Simulation summary

At the r2SCAN level, tetragonal Zn$_{2}$SnSiAs$_{4}$ in #82 shows a r2SCAN gap without the coupling of 0.98 eV.

According to r2SCAN, monoclinic Nb$_{2}$TeO$_{8}$ in #12 has a r2SCAN gap without the coupling of 2.86 eV.

According to r2SCAN, rhombohedral strontium nitride fluoride in #166 has a r2SCAN gap without the coupling of 1.94 eV.

At the r2SCAN level, hexagonal Ca$_{3}$C$_{3}$Te in #187 shows a r2SCAN gap without the coupling of 1.02 eV.

According to r2SCAN, Rb2YBiO4 in P2/m has a r2SCAN gap without the coupling of 2.28 eV.

At the r2SCAN level, monoclinic CsBC$_{2}$F$_{8}$ in #11 shows a r2SCAN gap without the coupling of 7.29 eV.

According to r2SCAN, monoclinic RbAg$_{3}$GeS$_{4}$ in #11 has a r2SCAN gap without the coupling of 1.65 eV.

According to r2SCAN, monoclinic Pb2S6Tl2U in C2/m has a r2SCAN gap without the coupling of 1.18 eV.

According to r2SCAN, rhombohedral Sr$_{7}$Hf(BO$_{3}$)$_{6}$ in #148 has a r2SCAN gap without the coupling of 5.00 eV.

At the r2SCAN level, triclinic C$_{14}$H$_{14}$Cl$_{2}$HgN$_{2}$O in #2 shows a r2SCAN gap without the coupling of 2.16 eV.

At the r2SCAN level, monoclinic C$_{6}$H$_{7}$Br$_{2}$NO in #14 shows a r2SCAN gap without the coupling of 4.11 eV.

At the r2SCAN level, CaThBr6 in C2/m shows a r2SCAN gap without the coupling of 4.18 eV.